Relaxed structures from a DFT study of the ligand transfer F* + BBr3 → Br* + BFBr2, which hands Br to a top Al atom (originally bonded to 4 F and 2 O) on amorphous AlOF

They can include metastable forms and reference structures, such as a clean host or a free molecule. Learned potentials proposed many of the starting structures, and made any amorphous part.

A slab (Al36BBr3F36O36), relaxed in r2SCAN+rVV10 with the first 50 atoms held:
112
Lattice="11.8 0 0 0 11.8 0 0 0 25" pbc="T T F"
F 10.697 7.894 6
F 9.956 0.698 6.312
F 0.081 10.541 6.388
F 7.578 2.884 6.626
F 10.168 3.12 6.922
Al 11.182 9.065 7.038
F 0.736 4.896 7.112
F 4.406 11.67 7.09
F 0.494 1.266 7.216
F 5.581 4.692 7.21
Al 8.903 1.732 7.39
Al 10.992 11.716 7.613
F 3.149 5.864 7.743
O 7.801 0.434 7.751
O 10.007 10.14 7.834
Al 11.315 3.894 7.93
F 7.989 8.231 7.868
F 2.638 10.022 7.952
Al 6.657 3.512 8.078
O 0.449 8.503 8.326
O 5.63 2.116 8.474
Al 1.987 4.706 8.517
Al 3.735 11.307 8.586
O 10.121 1.186 8.706
Al 4.669 5.369 8.722
Al 6.506 0.613 8.793
F 8.25 3.054 8.789
O 0.904 3.211 8.783
F 10.396 4.955 8.819
Al 1.187 1.349 8.881
O 0.516 11.398 8.9
O 2.969 1.115 9.017
O 3.532 3.892 8.958
O 5.281 7.063 9.12
Al 8.951 9.459 9.069
Al 6.886 7.761 9.151
Al 1.305 9.852 9.228
F 1.041 6.029 9.378
O 5.343 11.234 9.398
Al 4.187 2.355 9.492
O 6.14 4.533 9.494
Al 11.675 7.544 9.806
O 9.956 8.141 9.762
O 7.263 9.385 9.835
O 7.86 6.577 10.014
F 2.766 10.49 10.148
Al 9.255 0.782 10.188
F 3.42 5.972 10.242
F 9.342 10.8 10.253
O 7.462 0.971 10.381
F 0.759 1.454 10.584
O 0.73 8.899 10.715
Al 5.921 10.283 10.81
Al 6.991 5.264 10.898
Al 4.432 7.227 10.888
O 4.871 8.911 10.988
O 4.981 2.055 11.057
Al 9.281 7.043 11.056
O 10.996 6.364 11.154
Al 6.717 2.145 11.509
F 2.423 3.477 11.5
O 10.021 1.184 11.665
O 7.486 3.706 11.72
O 5.571 6.071 11.681
F 0.001 3.473 11.76
F 2.728 1.135 11.997
O 4.719 11.151 11.998
Al 1.187 2.124 12.123
Al 11.62 5.152 12.248
O 3.22 7.777 12.224
O 8.232 5.956 12.296
Al 3.743 9.596 12.278
O 9.213 8.186 12.439
Al 0.622 9.377 12.399
F 6.906 9.874 12.397
Al 4.49 1.061 12.55
O 2.118 10.224 12.844
Al 10.584 0.311 13.036
O 1.404 5.412 12.952
O 10.986 10.26 12.976
O 0.551 0.778 13.122
O 6.334 1.287 13.05
Al 2.825 4.155 13.113
F 10.239 4.67 13.2
F 0.694 7.871 13.243
F 4.102 2.903 13.324
Al 8.303 4.431 13.279
Al 9.304 9.708 13.344
Al 5.42 5.997 13.423
Al 2.361 6.862 13.478
O 8.876 11.442 13.526
F 1.655 2.96 13.719
O 3.758 5.538 13.681
Al 8.171 7.252 13.656
F 6.507 4.737 13.935
O 6.347 7.424 13.881
F 4.676 9.359 13.87
Al 1.89 11.649 13.886
Al 6.437 9.225 14.037
F 3.543 0.489 14.09
Al 7.446 0.462 14.095
F 8.446 2.941 14.056
O 8.171 8.915 14.485
F 8.631 5.903 14.673
F 6.46 10.91 14.707
F 2.491 7.477 15.015
Br 10.653 1.404 15.441
F 1.437 11.201 15.4
F 7.785 1.12 15.692
B 9.01 0.984 16.627
Br 9.049 10.91 17.201
Br 8.806 2.345 17.995

A slab (Al36BBr3F36O36), relaxed in r2SCAN+rVV10 with the first 50 atoms held:
112
Lattice="11.8 0 0 0 11.8 0 0 0 25" pbc="T T F"
F 10.697 7.894 6
F 9.956 0.698 6.312
F 0.081 10.541 6.388
F 7.578 2.884 6.626
F 10.168 3.12 6.922
Al 11.182 9.065 7.038
F 0.736 4.896 7.112
F 4.406 11.67 7.09
F 0.494 1.266 7.216
F 5.581 4.692 7.21
Al 8.903 1.732 7.39
Al 10.992 11.716 7.613
F 3.149 5.864 7.743
O 7.801 0.434 7.751
O 10.007 10.14 7.834
Al 11.315 3.894 7.93
F 7.989 8.231 7.868
F 2.638 10.022 7.952
Al 6.657 3.512 8.078
O 0.449 8.503 8.326
O 5.63 2.116 8.474
Al 1.987 4.706 8.517
Al 3.735 11.307 8.586
O 10.121 1.186 8.706
Al 4.669 5.369 8.722
Al 6.506 0.613 8.793
F 8.25 3.054 8.789
O 0.904 3.211 8.783
F 10.396 4.955 8.819
Al 1.187 1.349 8.881
O 0.516 11.398 8.9
O 2.969 1.115 9.017
O 3.532 3.892 8.958
O 5.281 7.063 9.12
Al 8.951 9.459 9.069
Al 6.886 7.761 9.151
Al 1.305 9.852 9.228
F 1.041 6.029 9.378
O 5.343 11.234 9.398
Al 4.187 2.355 9.492
O 6.14 4.533 9.494
Al 11.675 7.544 9.806
O 9.956 8.141 9.762
O 7.263 9.385 9.835
O 7.86 6.577 10.014
F 2.766 10.49 10.148
Al 9.255 0.782 10.188
F 3.42 5.972 10.242
F 9.342 10.8 10.253
O 7.462 0.971 10.381
F 0.799 1.437 10.611
O 0.752 8.884 10.708
Al 5.931 10.291 10.818
Al 6.996 5.259 10.903
Al 4.445 7.222 10.901
O 4.896 8.907 11.014
O 4.964 2.036 11.078
Al 9.28 7.045 11.055
O 11.003 6.378 11.151
Al 6.716 2.129 11.529
F 2.426 3.421 11.512
O 10.044 1.218 11.621
F 11.792 3.489 11.744
O 7.489 3.697 11.723
O 5.582 6.064 11.697
O 4.722 11.152 12.004
F 2.663 1.083 12.161
Al 1.141 2.143 12.16
Al 11.636 5.173 12.242
O 3.219 7.79 12.228
O 8.269 5.946 12.293
Al 3.757 9.601 12.295
O 9.204 8.208 12.424
Al 0.653 9.357 12.388
F 6.967 9.925 12.392
Al 4.534 1.046 12.611
O 2.118 10.247 12.845
Al 10.597 0.243 12.893
O 1.429 5.408 12.923
O 10.985 10.24 12.876
O 6.378 1.272 13.066
Al 2.845 4.141 13.106
O 0.454 0.833 13.208
F 10.285 4.712 13.227
Al 8.336 4.416 13.27
F 0.707 7.869 13.258
Al 9.295 9.738 13.332
F 4.103 2.88 13.351
Al 5.451 6.004 13.455
Al 2.385 6.844 13.471
O 3.777 5.531 13.645
Al 8.199 7.267 13.648
O 8.995 11.518 13.641
F 1.644 2.982 13.737
O 6.391 7.456 13.828
F 6.555 4.734 13.93
F 4.699 9.358 13.873
Al 1.909 11.71 13.855
F 8.603 2.92 14.012
Al 6.471 9.257 14.034
F 3.601 0.45 14.154
Al 7.507 0.568 14.246
O 8.21 8.937 14.496
F 8.652 5.928 14.679
F 6.511 10.907 14.692
F 2.492 7.419 15.028
F 1.388 11.268 15.356
F 7.659 1.171 15.77
Br 4.983 6.329 16.664
Br 7.172 3.922 17.175
B 6.719 5.748 17.262
Br 7.932 7.055 17.907

A slab (Al36BBr3F36O36), relaxed in r2SCAN+rVV10 with the first 50 atoms held:
112
Lattice="11.8 0 0 0 11.8 0 0 0 25" pbc="T T F"
F 10.697 7.894 6
F 9.956 0.698 6.312
F 0.081 10.541 6.388
F 7.578 2.884 6.626
F 10.168 3.12 6.922
Al 11.182 9.065 7.038
F 0.736 4.896 7.112
F 4.406 11.67 7.09
F 0.494 1.266 7.216
F 5.581 4.692 7.21
Al 8.903 1.732 7.39
Al 10.992 11.716 7.613
F 3.149 5.864 7.743
O 7.801 0.434 7.751
O 10.007 10.14 7.834
Al 11.315 3.894 7.93
F 7.989 8.231 7.868
F 2.638 10.022 7.952
Al 6.657 3.512 8.078
O 0.449 8.503 8.326
O 5.63 2.116 8.474
Al 1.987 4.706 8.517
Al 3.735 11.307 8.586
O 10.121 1.186 8.706
Al 4.669 5.369 8.722
Al 6.506 0.613 8.793
F 8.25 3.054 8.789
O 0.904 3.211 8.783
F 10.396 4.955 8.819
Al 1.187 1.349 8.881
O 0.516 11.398 8.9
O 2.969 1.115 9.017
O 3.532 3.892 8.958
O 5.281 7.063 9.12
Al 8.951 9.459 9.069
Al 6.886 7.761 9.151
Al 1.305 9.852 9.228
F 1.041 6.029 9.378
O 5.343 11.234 9.398
Al 4.187 2.355 9.492
O 6.14 4.533 9.494
Al 11.675 7.544 9.806
O 9.956 8.141 9.762
O 7.263 9.385 9.835
O 7.86 6.577 10.014
F 2.766 10.49 10.148
Al 9.255 0.782 10.188
F 3.42 5.972 10.242
F 9.342 10.8 10.253
O 7.462 0.971 10.381
F 0.76 1.454 10.585
O 0.731 8.899 10.715
Al 5.921 10.283 10.809
Al 6.991 5.264 10.899
Al 4.433 7.226 10.888
O 4.873 8.911 10.989
O 4.98 2.055 11.057
Al 9.281 7.042 11.055
O 10.997 6.364 11.154
Al 6.717 2.145 11.508
F 2.422 3.476 11.501
O 10.022 1.184 11.666
O 7.485 3.706 11.721
O 5.573 6.071 11.683
F 0 3.474 11.761
F 2.725 1.134 12.002
O 4.721 11.15 11.998
Al 1.185 2.126 12.125
Al 11.622 5.154 12.249
O 3.222 7.778 12.225
O 8.234 5.956 12.297
Al 3.744 9.596 12.279
O 9.214 8.186 12.437
Al 0.623 9.377 12.398
F 6.906 9.874 12.399
Al 4.491 1.059 12.549
O 2.119 10.225 12.844
Al 10.583 0.31 13.037
O 6.333 1.287 13.049
O 1.407 5.413 12.953
O 10.986 10.26 12.975
O 0.548 0.781 13.126
Al 2.826 4.156 13.114
F 10.243 4.675 13.203
F 0.696 7.872 13.243
F 4.103 2.905 13.324
Al 8.308 4.431 13.279
Al 9.304 9.707 13.338
Al 5.423 5.996 13.425
Al 2.364 6.862 13.479
O 8.874 11.44 13.525
F 1.655 2.961 13.72
O 3.76 5.538 13.682
Al 8.174 7.251 13.657
F 6.512 4.737 13.938
O 6.351 7.423 13.882
F 4.678 9.357 13.87
Al 1.892 11.652 13.883
Al 6.44 9.223 14.039
F 3.548 0.489 14.09
Al 7.442 0.458 14.091
F 8.461 2.941 14.053
O 8.174 8.916 14.484
F 8.636 5.906 14.674
F 6.459 10.908 14.709
F 2.492 7.478 15.016
F 1.445 11.205 15.399
Br 10.65 1.367 15.461
F 7.77 1.136 15.679
B 8.978 1.02 16.636
Br 8.968 10.971 17.288
Br 8.781 2.441 17.942

A slab (Al36BrF35O36), relaxed in r2SCAN+rVV10 with the first 50 atoms held:
108
Lattice="11.8 0 0 0 11.8 0 0 0 25" pbc="T T F"
F 10.697 7.894 6
F 9.956 0.698 6.312
F 0.081 10.541 6.388
F 7.578 2.884 6.626
F 10.168 3.12 6.922
Al 11.182 9.065 7.038
F 0.736 4.896 7.112
F 4.406 11.67 7.09
F 0.494 1.266 7.216
F 5.581 4.692 7.21
Al 8.903 1.732 7.39
Al 10.992 11.716 7.613
F 3.149 5.864 7.743
O 7.801 0.434 7.751
O 10.007 10.14 7.834
Al 11.315 3.894 7.93
F 7.989 8.231 7.868
F 2.638 10.022 7.952
Al 6.657 3.512 8.078
O 0.449 8.503 8.326
O 5.63 2.116 8.474
Al 1.987 4.706 8.517
Al 3.735 11.307 8.586
O 10.121 1.186 8.706
Al 4.669 5.369 8.722
Al 6.506 0.613 8.793
F 8.25 3.054 8.789
O 0.904 3.211 8.783
F 10.396 4.955 8.819
Al 1.187 1.349 8.881
O 0.516 11.398 8.9
O 2.969 1.115 9.017
O 3.532 3.892 8.958
O 5.281 7.063 9.12
Al 8.951 9.459 9.069
Al 6.886 7.761 9.151
Al 1.305 9.852 9.228
F 1.041 6.029 9.378
O 5.343 11.234 9.398
Al 4.187 2.355 9.492
O 6.14 4.533 9.494
Al 11.675 7.544 9.806
O 9.956 8.141 9.762
O 7.263 9.385 9.835
O 7.86 6.577 10.014
F 2.766 10.49 10.148
Al 9.255 0.782 10.188
F 3.42 5.972 10.242
F 9.342 10.8 10.253
O 7.462 0.971 10.381
F 0.821 1.426 10.611
O 0.749 8.886 10.707
Al 5.929 10.296 10.818
Al 6.985 5.27 10.891
Al 4.434 7.234 10.895
O 4.888 8.916 11.005
O 4.96 2.047 11.071
Al 9.276 7.063 11.075
O 10.997 6.385 11.167
Al 6.703 2.132 11.509
F 2.48 3.45 11.519
O 10.065 1.244 11.599
F 0.074 3.502 11.667
O 7.489 3.704 11.677
O 5.59 6.088 11.688
O 4.714 11.162 11.998
F 2.689 1.104 12.134
Al 1.185 2.15 12.147
Al 11.647 5.155 12.22
O 3.213 7.798 12.22
Al 3.746 9.615 12.284
O 8.274 5.955 12.382
O 9.174 8.25 12.413
Al 0.641 9.368 12.384
F 6.957 9.947 12.368
Al 4.533 1.053 12.612
O 2.107 10.257 12.84
Al 10.611 0.276 12.88
O 1.429 5.418 12.938
O 10.979 10.268 12.858
O 6.36 1.302 13.05
Al 2.865 4.162 13.122
F 10.244 4.525 13.065
O 0.472 0.853 13.201
Al 8.34 4.315 13.207
F 0.701 7.882 13.254
Al 9.277 9.796 13.31
F 4.116 2.896 13.369
Al 5.477 6.023 13.438
Al 2.382 6.866 13.478
O 9.004 11.577 13.624
F 1.655 2.997 13.727
O 3.8 5.554 13.67
Al 8.207 7.33 13.687
F 8.526 2.743 13.883
F 6.56 4.724 13.917
O 6.38 7.48 13.878
F 4.687 9.384 13.864
Al 1.893 11.703 13.871
Al 6.457 9.32 14.029
F 3.575 0.46 14.151
Al 7.538 0.677 14.236
O 8.186 9.023 14.476
F 6.505 10.983 14.644
F 2.502 7.47 15.019
Br 9.008 5.889 15.366
F 1.352 11.251 15.36
F 7.633 1.21 15.789
